Calculated properties

formula, space group, system, theory, result
Al₆AsP₅, Cm, under uniaxial strain of -2% in the [001] direction, HSE06@PBE, calculated E_g 2.0 eV
PtNiF2, R-3m, -, DFT (LDA), average DOS within approximately ±0.2 eV of the Fermi level 0.804 states/eV per atom; ⟨v_F⟩ 2.423 10⁵ m/s; spin polarisation of the electronic states near the Fermi level 3.11 %; maximum local spin moment 1.563 μB